DFT results

crystal & symmetry & system & functional & remark & result \\
\hline
Sc$_{2}$Pt$_{4}$AlSi$_{3}$ & #115 & neutral Sc self-interstitial (Sc$_{i}$), 40 atoms/cell & r2SCAN & - & density of electronic states g(E) within roughly 0.4 eV on either side of the Fermi level 0.485 states/eV per atom \\
NiAu$_{3}$ & #123 & - & HSE06 & doubtful: the average over energy may be far from the value at the Fermi level itself, and can even change the other way & density of electronic states g(E) within roughly 0.4 eV on either side of the Fermi level 0.440 states/eV per atom \\
Co6BGe2 & P-62m & neutral B-on-Ge antisite, 27-atom cell & r²SCAN+rVV10 & - & density of electronic states g(E) within roughly 0.4 eV on either side of the Fermi level 0.739 states/eV per atom; degree of spin polarisation around E$_{F}$ -67.00 %; net spin magnetisation per cell 22.73 Bohr magnetons; highest spin moment of any atom 1.496 Bohr magnetons \\
CsTcCl6 & R-3m & K substituting for Cs, 1 in 4 & optB88-vdW & doubtful: the average over energy may be far from the value at the Fermi level itself, and can even change the other way & density of electronic states g(E) within roughly 0.4 eV on either side of the Fermi level 0.859 states/eV per atom \\
Pt2PdGe & Fmmm & neutral Pt vacancy (13-fold site), 32-atom cell & LDA & - & density of electronic states g(E) within roughly 0.4 eV on either side of the Fermi level 0.400 states/eV per atom \\
Zr2RuPt3Si4 & P-4m2 & neutral Pt vacancy (5-fold site), 30-atom cell & r2SCAN & - & density of electronic states g(E) within roughly 0.4 eV on either side of the Fermi level 0.309 states/eV per atom \\
V & #223 & neutral lattice vacancy (v$_{V}$) (12-fold site), 32 atoms/cell & HSE06 & - & density of electronic states g(E) within roughly 0.4 eV on either side of the Fermi level 0.899 states/eV per atom \\
CuS & #216 & - & r2SCAN & - & density of electronic states g(E) within roughly 0.4 eV on either side of the Fermi level 0.754 states/eV per atom \\